Task: estimate the r2SCAN result for O vacancy with 2 added H atoms near the amorphous Al$_{2}$O$_{3}$/amorphous InGaZnO$_{4}$ interface (depth in a-Al$_{2}$O$_{3}$ = 5.1 Å, relative to interface 1) (remark: one site in one model; a nearby site is lower; a lower state of another sort isn't counted; a lower structure may be missing; the passivant doesn't stay bonded at the defect; not checked against measurements).
Answer: energy required to remove 2 H as free atoms, with E$_{F}$ at the VBM of amorphous InGaZnO$_{4}$ 8.27 eV and passivation energy gain relative to 2 free H atoms (positive = bound), for a midgap Fermi level in a-InGaZnO$_{4}$ 6.76 eV